trigonal MgZnSeS (P3m1) | r²SCAN | closest Zn–S contact distance 2.34 Å | closest Mg–S contact distance 2.44 Å | closest Zn–Se contact distance 2.46 Å
monoclinic B4C (Cm) | r²SCAN | closest B–C contact distance 1.43 Å | shortest B–B distance 1.74 Å
tetragonal Ag2ZnGeTe4 (I-4) | r2SCAN+rVV10 | closest Ge–Te contact distance 2.61 Å | closest Zn–Te contact distance 2.63 Å | closest Ag–Te contact distance 2.75 Å
tetragonal ordered Hf0.5Zr0.5O2 (P4/nbm) | r²SCAN | closest Zr–O contact distance 2.05 Å | closest Hf–O contact distance 2.20 Å
monoclinic EuSnF7 (P21) | r²SCAN | closest Sn–F contact distance 1.96 Å | closest Eu–F contact distance 2.21 Å
LaCu2ScO2Se2 (P4mm) | r²SCAN | closest Sc–O contact distance 2.12 Å | closest La–O contact distance 2.38 Å | closest Cu–Se contact distance 2.46 Å
trigonal SrV2SiO8 (P-3) | r²SCAN | closest V–O contact distance 1.64 Å | closest Si–O contact distance 1.77 Å | closest Sr–O contact distance 2.66 Å
monoclinic Y2Ti2O7 (C2/m) | r²SCAN | closest Ti–O contact distance 1.82 Å | closest Y–O contact distance 2.22 Å
Ba3Ru2O7 (I4/mmm) | r²SCAN | closest Ru–O contact distance 1.99 Å | closest Ba–O contact distance 2.72 Å
monoclinic KNaTiO3 (C2/c) | r²SCAN | closest Ti–O contact distance 1.76 Å | closest Na–O contact distance 2.28 Å | closest K–O contact distance 2.78 Å
VSbO5 (C2/c) | r²SCAN | closest V–O contact distance 1.70 Å | closest Sb–O contact distance 1.92 Å
monoclinic Na2Ti4O9 (C2/m) | r²SCAN | closest Ti–O contact distance 1.70 Å | closest Na–O contact distance 2.37 Å